Calculated properties

monoclinic Ge2Si (C2/m) (at p = 4 GPa) was studied in Tersoff (force field), where its cell volume per atom equals 20.8 Å³/atom.
orthorhombic TiTaCoAl (Pmmm) was studied in PET-OMat-S (machine-learned potential), where its G_VRH equals 49.95 GPa, its VRH Young's modulus equals 134.9 GPa, its polycrystalline Poisson's ratio ν (Hill average) equals 0.350, its longitudinal wave speed cL in a polycrystal equals 4.965 km s⁻¹, its speed of sound (shear waves, polycrystal) equals 2.386 km s⁻¹ and its θD^el equals 324.6 K.